First-principles data

| compound | case | functional | formation energy [eV/atom] |
|---|---|---|---|
| ZrSnSSe3 | 2D sheet | MACE-MPA-0 (machine-learned potential) | -0.84 |